reaction Ru(acac)3* → Ru(CH3C(O)CC(CH3)O)(acac)2* + H* on Al-terminated RuAl(100) precovered with 1.9 CH3CH(CH2)CH3 per nm², 1.61 nm² cell, acac: acetylacetonate by harmonic transition-state theory on rev-vdW-DF2 (remark: this method missed its lab check on clean surfaces' barriers; any barrier to entering the layer is left out; may be too fast, as any rise to the separated fragments isn't counted) → base-10 logarithm of the reaction probability per incident gas molecule at 300 °C, if not blocked by the layer 0.0
a-Si3N4 with 4.3 NH2/nm² and 4.3 NH/nm², etch step (*N)2(*NH)Si(OH) + H2O(g) → (*N)(*NH)Si(OH)2 + *NH (H2O breaking the Si-N back bond (to *N), with a neighbouring group of the surface as the proton's relay), at the silicon atom that originally has one 1.64 Å Si-O bond and 1.71, 1.79 and 1.86 Å Si-N bonds, losing the 1.86 Å bond, 1.16 nm² per cell by transition-state theory on r2SCAN+rVV10 (remark: this method missed its lab check on barriers; a higher saddle may lie on the way; a lower path may exist; its edge-sharing tetrahedra may be unusually reactive; one patch of a glass that a learned potential made; one site of one small amorphous model; the surface is metastable, as it has a lower form) → log10(r/s⁻¹) for barrier crossing per vacant site from the gas at 1 Torr and 250 °C -7.7, log10(r/s⁻¹) for barrier crossing per vacant site from the gas at 1 Torr and 600 °C -4.0, log10 of the rate constant in s⁻¹ for reaction from the adsorbed state at 25 °C -15.1, log10 of the rate constant in s⁻¹ for reaction from the adsorbed state at 250 °C -3.7, log10 of the rate constant in s⁻¹ for reaction from the adsorbed state at 600 °C 2.3
zinc-blende GaAs (space group F-43m), Te on As's site next to a vacancy of Ga, charge 0, spin 1, about C3v symmetry, nucleus: Te with 3 Ga at 2.64 Å, part of the defect, 3.68 Å from the atom with the most spin by PBEsol on HSE06 geometries (remark: the ground state is unsure; probably depends on the cell's size) → Voronoi spin population of the atom 0.019 electrons
amorphous In-Ga oxide (In:Ga = 1:1), Ga atom (bonded to 5 O at 1.86 to 2.25 Å), defect-free, quenched sample 6 by LAK on r2SCAN geometries (remark: such values missed their lab check; a learned potential made the glass) → ⁷¹Ga quadrupolar coupling constant C_Q -15.8 MHz
amorphous HfO2 with 6.7×10¹⁴ OH/cm², reaction O-H* + ZrCp(NMe2)3 → O-Zr(C5H5)(NMe2)2* + HNMe2 (first ligand exchange), 1.19 nm² surface cell by RPBE//r2SCAN+rVV10 (remark: r2SCAN+rVV10 missed its lab check on barriers; a barrierless path may exist; one patch of a glass that a learned potential made; other bonds change too; the path ends above the lowest product, and the step's own rise may be far lower) → overall energy barrier including desorption (largest rise from any state to a later one) 0.93 eV
zinc-blende Si0.5Ge0.5 (space group F-43m, #216), Si vacancy neighboring P incorporated on the Ge sublattice, atomically ordered alloy, net magnetization 2 μB/cell (q = -1), 1 μB/cell (q = -2) by HSE06 (remark: the spin is unsure) → (-1/-2) thermodynamic transition level above the valence band edge 0.86 eV, (-1/-2) thermodynamic transition level below the conduction band edge 0.23 eV
nitrided SiO2 on the polar faces of 4H-SiC, Si atom (bonded to 1 H at 1.46 Å, 2 O at 1.61 to 1.66 Å and 1 N at 1.73 Å; bonded to the added H; 1.8 Å into the amorphous SiO2 from the interface at the Si face (0001) of 4H-SiC) at an O vacancy with added 2 H (charge +2; 1.3 Å into the amorphous SiO2 from the interface at the Si face (0001) of 4H-SiC) in a stack by HSE06 ΔSCF (remark: atoms' shifts narrowly missed their lab check; one small model of the interface; the frozen core made Si's shifts 12% too large in test molecules) → ΔEB(Si 2p) relative to the same atom in the defect-free system 0.05 eV
m-ZrO2, La incorporated on the Zr sublattice, spin-polarized, total moment 1 μB at charge state 0 and 0 μB at charge state -1 by DD-r2SCAN (remark: the same atoms are lower as another defect; from an extrapolated curve; such values missed their lab check) → ΔE_rel at q = 0, initial geometry q = -1 1.21 eV, electron–phonon coupling strength (Huang–Rhys factor) in charge state 0, from the geometry of charge state -1 31